[r2SCAN+SOC] LaCu2Sn2 [P4/nmm], r2SCAN structure: areal ballistic conductance for transport normal to the (001) plane = 0.314 ×10¹⁵ S/m², areal ballistic conductance for transport normal to the (100) plane = 0.461 ×10¹⁵ S/m², areal ballistic conductance for transport normal to the (110) plane = 0.446 ×10¹⁵ S/m², areal ballistic conductance for transport normal to the (101) plane = 0.451 ×10¹⁵ S/m², areal ballistic conductance for transport normal to the (111) plane = 0.440 ×10¹⁵ S/m²
[HISS] diamond cubic Si [Fd-3m], substitutional platinum atom next to sodium at an interstitial site, spin magnetic moments of 0 and 1 μB in charge states +1 and 0, respectively (remark: the spin is unsure; the carrier changes its orbital on the way; such barriers missed their lab check, and real ones can be far lower): electron capture barrier from Marcus theory (initial charge state +1) = 0.51 eV
[transition-state theory on optB88-vdW//r2SCAN+rVV10] amorphous SiO2 with 4.1 OH per nm², H2 adsorbed on a full inhibitor layer of methanesulfonic acid (bound by MeSO3H + OH* → CH3SO3* + H2O; 3.4 per nm²), 1.45 nm² cell, gas at 10 Pa (remark: r2SCAN+rVV10 missed its lab check on layers' densities and losses; one patch of a glass that a learned potential made; the slab has a lower form): log10 of the equilibrium fractional coverage by the intact molecule at 250 °C, ignoring reactions = -7.0
[rev-vdW-DF2] IrCl on the (111) surface of iridium precovered with 9.7 oxygen atoms per nm², cell cross-section 1.03 nm^2 (remark: the layer rearranges into a higher form than its reference, and a lower one may exist; the search may have missed a lower arrangement of the layer): net charge of the adsorbed species by Bader analysis = 0.79 e, ΔWF on adsorption = -0.18 eV, highest unscaled harmonic adsorbate frequency ω_max = 384 cm⁻¹
[r2SCAN+rVV10] amorphous Al2O3 with 7.2 OH per nm², tetrakis(dimethylamido)molybdenum adsorbed, 1.11 nm² cell (remark: not checked against measurements; a lower, reacted state exists; a structure isn't fully relaxed; one patch of a glass that a learned potential made; the slab has a lower form): molecular adsorption energy (negative if bound) = -1.50 eV
[PBE0-D3(BJ)] the gas-phase reaction Y(NMe2)3 → YH(NMe2)2 + MeN=CH2: transition-state imaginary wavenumber (magnitude) = 184 cm⁻¹, RTS(C-H) for bond breaking = 2.229 Å, RTS(Y-N) for bond breaking = 2.404 Å, length of the incipient Y-H bond at the first-order saddle point = 2.082 Å
[PBEsol on r2SCAN+rVV10 geometries] a free-standing (101) film of 8 cation layers cut from polar orthorhombic (Pca21) HfO2, polar axis c, at -3% biaxial strain, with 1 × (OH⁻ added on the positive face and H⁺ added on the negative face) per 34 Å² cell (remark: not checked against measurements): E_surf (mean of both faces, relative to the equally strained crystal and free H2O at 0 K) = 1.12 J/m², energy relative to the bulk monoclinic (P21/c) phase without strain and free H2O at 0 K = 440.6 meV per cation, bulk energy difference ΔE (equally strained parent crystal minus unstrained monoclinic P21/c) = 140.3 meV per cation
[HSE06 on r2SCAN geometries] SiGe (F-43m) with Sn on 3.7% of the Si sites (8.7×10²⁰ cm⁻³), ordered alloy, periodic array of neutral dopants, at the undoped r2SCAN lattice, no spin-orbit coupling (remark: not checked against measurements): dopant scattering strength for electrons 0.12 eV from the band edge at scattering vector 1.07 Å⁻¹, as rms matrix element times cell volume = 8 eV Å³
[a collision-limit estimate on ωB97M(2)//PBE0-D3(BJ)] gas-phase reaction [Ga(OtBu)3]2 → 2 Ga(OtBu)3 (remark: not checked against measurements): log₁₀ of the upper-bound high-pressure-limit rate coefficient in s⁻¹ at 200 °C = -0.8, log₁₀ of the upper-bound high-pressure-limit rate coefficient in s⁻¹ at 300 °C = 2.9, log₁₀ of the upper-bound high-pressure-limit rate coefficient in s⁻¹ at 400 °C = 5.5
[scalar-relativistic MP2] single gas-phase pair of neutral Cr and Y atoms, lowest-energy state found, with respect to the isolated atoms (remark: not checked against measurements; less sure, as one determinant describes the pair poorly; far from CCSD(T), as second order isn't enough): interaction potential at an internuclear distance of 1.6 Å = 2.244 eV
[vdW-DF2] butanal adsorbed on bare Co(0001), coverage 1.19 per nm², intact (remark: the same calculation in r2SCAN+rVV10 missed its lab check): electronic adsorption energy ΔE_ads, exothermic negative = -0.47 eV
[binary-encounter-Bethe (BEB) theory on Hartree-Fock orbitals with an ωB97M-V threshold] gaseous GaH3(AsH3), name: (arsine)trihydridogallium (remark: not checked against measurements): peak value of the total electron ionisation cross-section Q_ion = 9.48 Å², E(σ_max) for electron-impact ionization = 62 eV
[HISS] V_O near the a-HfO2/a-InGa3Zn2O8 interface, interface 1, depth 2.0 Å into a-HfO2, CN(Hf) = 3, CN(Zn) = 1 (remark: one site in one model; one charge is only metastable; a charge may be bound only by the small cell; the same calculation in HSE06 missed its lab check): trap energy ET − EV for the +1/0 transition, with respect to the a-InGa3Zn2O8 valence band = 4.80 eV
[scalar-relativistic ωB97M-V] single gas-phase pair of neutral Li and Sr atoms, lowest state found, head-on (180° c.m. scattering), c.m. energies (remark: not checked against measurements): turning-point distance for a collision energy of 1000 eV = 0.3025 Å, turning-point distance for a collision energy of 3000 eV = 0.1744 Å
[DFT (r2SCAN)] a-InGaZnO (In:Ga:Zn = 4:1:1), In atom (bonded to 5 O and 1 H; to 5 O without the defect; 2.10 Å from the defect) at an O vacancy holding two H (charge 0; as two H on metals; the missing O was bonded to 3 In and 1 Zn; nearest metals In at 2.1 Å, In at 2.1 Å, In at 2.1 Å, In at 3.3 Å and In at 3.8 Å) (remark: not checked against measurements; a learned potential made the glass; includes a lasting rearrangement of the glass; with the core hole its sign may differ): initial-state chemical shift of the In 1s binding energy from its mean in the defect-free film = 0.16 eV, initial-state ΔBE(In 1s) vs. the same atom without the defect = -0.17 eV
[DFT (r2SCAN)] the CsCl-type NiAl(110) / 7 atomic planes of Ta-terminated rock-salt TaN(111) / CsCl-type NiAl(110) junction, listed from the bottom up, matched at 8:11:8 surface cells, strained by up to 2.4%, each crystal's close-packed rows turned from the last one's by 8° then 8° (remark: an idealized interface): interlayer separation d (TaN/upper NiAl) = 2.28 Å, shortest interfacial N-Al distance, TaN to top NiAl = 3.59 Å, shortest interfacial N-Ni distance, TaN to top NiAl = 3.43 Å, shortest interfacial Ta-Al distance, TaN to top NiAl = 2.64 Å, shortest interfacial Ta-Ni distance, TaN to top NiAl = 2.47 Å
[r2SCAN with half a core hole] amorphous In-Ga-Zn oxide (In:Ga:Zn = 2:1:2), O atom (neighbours Ga at 1.84 Å (which has 5 O), Ga at 1.85 Å (4 O), Zn at 2.12 Å (5 O), Zn at 2.29 Å (5 O)), defect-free, quenched sample 4, 1 eV broadening, energy scale calibrated to ZnO's measured peak (remark: such values missed their lab check; a learned potential made the glass): O K-edge XANES onset energy at σ = 0.25 Mb = 533.09 eV, centre of gravity of the oxygen K-edge X-ray absorption spectrum over 528–548 eV = 539.14 eV, O K-edge XAS peak position (1st of 2 peaks) = 535.6 eV, position of the 2nd of 2 oxygen K-edge absorption peaks = 538.0 eV
[a collision-limit estimate on PBE0-D3(BJ) with Lindemann falloff] gas-phase reaction MoOCl4 → MoOCl3 + Cl (remark: not checked against measurements): log10 of the upper limit to the rate constant in s⁻¹ at 300 °C in 100 Pa of N2 = -2.3
[DFT (PBEsol)] NaCl-type MgO with 1 Be substituted for Mg per 16 formula units, (001) film, biaxial ε∥ = +1%, SG Cm, pc axes a ≤ b (remark: not checked against measurements): lattice parameter a = 4.239 Å, lattice parameter b = 4.239 Å, c-axis length = 4.170 Å, Vf.u. = 18.73 Å³, largest departure of a unit-cell angle from 90° = 0.2 °
[LAK on r2SCAN geometries] amorphous In-Ga-Zn oxide (In:Ga:Zn = 1:1:4), O atom (bonded to 1 Ga and 2 Zn; 1.71 Å from the defect) at interstitial H (charge +1; as a hydroxyl; nearest metals Zn at 2.3 Å, Ga at 2.5 Å, Zn at 2.5 Å, In at 2.6 Å and Zn at 2.9 Å) (remark: such values missed their lab check; a learned potential made the glass; includes a lasting rearrangement of the glass): nuclear quadrupole coupling constant C_Q of ¹⁷O = 3.90 MHz
[binary-encounter-Bethe (BEB) theory on Hartree-Fock orbitals with an ωB97M-V threshold] gaseous AlMe(acac), name: (acetylacetonato)(methyl)aluminium (remark: not checked against measurements): total electron-impact ionization cross section at 50 eV = 18.3 Å², total electron-impact ionization cross section at 70 eV = 19.4 Å², total electron-impact ionization cross section at 100 eV = 19.0 Å², total electron-impact ionization cross section at 200 eV = 15.2 Å², total electron-impact ionization cross section at 500 eV = 8.99 Å², total electron-impact ionization cross section at 1000 eV = 5.47 Å²
[hybrid DFT (HSE06)] GeSi3 [P-4m2], sodium substitutional on silicon, ordered alloy, 2g site coordinated by 2 Si and 2 Ge, mean distance 2.38 Å (remark: a charge may not be stable; this method missed its lab check): acceptor ionization energy (-/0) = 0.81 eV, trap depth Ec − Et (-/0) = 0.11 eV, trap level Et − Ev (2-/-) = 0.90 eV, trap depth Ec − Et (2-/-) = 0.02 eV
[DFT (r2SCAN)] Ru [P63/mmc], indium on a ruthenium site at a coherent twin boundary (CTB) on (10-12) (remark: not checked against measurements; the reference site may not be converged): segregation energy at the smaller site in the fault plane (negative = bound) = 0.084 eV, ΔE_seg (most favorable site near the fault, negative = segregation favored) = -0.596 eV
[PBE0-D3(BJ)] gas-phase reaction Sn(NMe2)4 + H2O → Sn(NMe2)3(OH) + HNMe2 (remark: not checked against measurements): enthalpy change of the reaction at 298 K = -23.0 kJ/mol, entropy change of the reaction at 298 K and 1 bar = 51 J/(mol K)